BN (space group F-43m), Mn on B's site, charge +1, spin 1/2, about D2d symmetry, nucleus: B with 4 N at 1.56 to 1.57 Å, 3.62 Å from the atom with the most spin, mean of 2 alike
functional: HSE
¹¹B quadrupolar coupling constant CQ: -0.13 MHz
∫(ρ↑ − ρ↓) dV over the atom's Voronoi cell: 0.000 electrons